| Crystal | Method | Bulk elastic modulus [GPa] | experimental value |
|---|---|---|---|
| cubic zinc monosulfide | DFT-LDA | 86 | bulk modulus = 76 GPa (cubic ZnS type, mean cation polyhedral modulus, equals crystal's by symmetry) |